DFT results

## InSb (F-43m) with Zn replacing 1.56% of the In atoms (2.3×10²⁰ cm⁻³), r2SCAN+rVV10-optimized lattice of the undoped material, ordered uncharged dopants
r²SCAN results
remark: not checked against measurements
mean linear lattice strain if the cell were freed: -0.132 %
linear lattice strain per dopant density: -5.84 Å³
calculated change in the band gap from the dopants' lattice strain alone: 0.024 eV

## amorphous InGaZnO4 of low density (5.53 g/cm³), Ga atom (bonded to 5 O; 3.34 Å from the defect) at two interstitial H from a split H2 (charge 0; as one H on metal and a hydroxyl; the metals nearest to either H are Zn at 1.7 Å, Zn at 1.7 Å, Zn at 2.3 Å, Ga at 2.4 Å and Ga at 2.6 Å)
r²SCAN results
remark: such values missed their lab check; a learned potential made the glass
quadrupole coupling C_Q of ⁷¹Ga: 17.9 MHz
field-gradient asymmetry η: 0.71

## *CH2CHCH + *O → *CHCHCH + *OH on Pt(111)
optB88-vdW//rev-vdW-DF2 results
remark: not checked against measurements
reaction energy (each species adsorbed separately): 0.23 eV

## zinc-blende-structure ZnS(110) with one H2S on each top Zn, two intact for every one split into SH and H, reaction S-H* + TiCl4 → S-TiCl3* + HCl (first ligand exchange), A = 1.22 nm² per surface cell
rev-vdW-DF2//r2SCAN+rVV10 results
remark: not checked against measurements; the reference surface relaxed to a lower form
adsorption energy before reaction (negative if bound): -0.53 eV
reaction energy (from the separated reactants to the separated products): 0.18 eV
reaction energy (from the separated reactants to the separated products, at the best site found): -0.04 eV
reaction energy (from the separated reactants to the adsorbed products, before desorption): -0.15 eV
desorption energy of the gaseous product: 0.33 eV